Simulation summary

Formula  Symmetry  System  Functional  Remark  Formation energy [eV]
NbZrC2  No. 166  neutral vacant niobium site, 28-atom cell, from the pure elements  PET-MAD-S 1.6 (machine-learned potential)  -  6.65
BeSO4  I-4  neutral Be vacancy, 30-atom cell, from the pure elements  MACE-MPA-0 (machine-learned potential)  -  7.49
NaSbTe2  R-3m  neutral Te-on-Na antisite, 28-atom cell, from the pure elements  GGA-PBEsol  -  1.87
hafnium zirconate  No. 7  neutral hafnium-on-zirconium antisite, 24-atom cell, from the pure elements  LAK  doubtful: it includes the strain energy of another functional's geometry  -0.42